First-principles data

Crystal  Case  Functional  Remark  Result
a-SiO₂ slab with 4.1 surface OH per nm²  HfCl4 adsorbed on a full inhibitor layer of phenylphosphonic acid (bound by PhPO3H2 + OH* → PC6H6O3* + H2O; 3.4 per nm²), A = 1.45 nm², P = 10 Pa  transition-state theory on r2SCAN+rVV10  not checked against measurements; one patch of a glass that a learned potential made; the slab has a lower form; with estimated vibrations  log₁₀ of the equilibrium fractional surface coverage of the undissociated molecule at 250 °C, reactions excluded 0.0
a-HfO₂ slab with 6.7 surface OH per nm²  MoOCl4 adsorbed, A = 1.19 nm², P = 10 Pa  transition-state theory on ωB97M-V//r2SCAN+rVV10  not checked against measurements; includes a rearrangement of the surface; one patch of a glass that a learned potential made  log₁₀ of the equilibrium fractional surface coverage of the undissociated molecule at 250 °C, reactions excluded 0.0
bare copper(111)  tricarbonyl(1,3-cyclohexadiene)ruthenium adsorbed on a full inhibitor layer of pyridine (bound by pyridine → C5H4N* + ½ H2; 4.7 per nm²), A = 1.48 nm², P = 10 Pa  transition-state theory on r2SCAN+rVV10  not checked against measurements; with estimated vibrations  log₁₀ of the equilibrium fractional surface coverage of the undissociated molecule at 250 °C, reactions excluded -10.7
bare Ru(0001)  bis(ethylcyclopentadienyl)ruthenium adsorbed on a full inhibitor layer of phenylphosphonic acid (bound by PhPO3H2 → PC6H6O3* + ½ H2; 1.9 per nm²), 1.57 nm² cell, gas at 10 Pa  transition-state theory on optB88-vdW//r2SCAN+rVV10  not checked against measurements; with estimated vibrations  log₁₀ of the equilibrium fractional surface coverage of the undissociated molecule at 250 °C, reactions excluded -3.1
clean (100) surface of TiN  MoO2Cl2 adsorbed on a full inhibitor layer of octylphosphonic acid (bound by OctPO3H2 → PC8H18O3* + ½ H2; 5.0 per nm²), less one molecule per cell,, A = 1.78 nm², P = 10 Pa  transition-state theory on optB88-vdW//r2SCAN+rVV10  not checked against measurements; its electronic state is in doubt; with estimated vibrations  log₁₀ of the equilibrium fractional surface coverage of the undissociated molecule at 400 °C, reactions excluded -5.8
bare tungsten(110)  WF6 adsorbed on a full inhibitor layer of acetylacetone (enol) (bound by Hacac → C5H7O2* + ½ H2; 2.7 per nm²), A = 1.48 nm², P = 10 Pa  transition-state theory on optB88-vdW//r2SCAN+rVV10  not checked against measurements; the adsorbed precursor is ionized, so this holds only at about one per cell; with estimated vibrations  log₁₀ of the equilibrium fractional surface coverage of the undissociated molecule at 400 °C, reactions excluded -6.3